First-principles data

ScYAl2N4 (R3m) by PET-OMat-S (machine-learned potential) => E_f -1.4 eV/atom